| Crystal | Case | Method | Net spin on the atom (in its Voronoi cell) [electrons] |
|---|---|---|---|
| c-silicon | Fe at an interstitial site neighboring a substitutional In atom, charge 0, spin 3/2, about C2v symmetry, nucleus: Si with 3 Si at 2.33 to 2.34 Å, 1 Fe at 2.45 Å and 1 In at 2.62 Å, 2.45 Å from the atom with the most spin, mean of 2 alike | PBEsol on HSE06 geometries | 0.120 |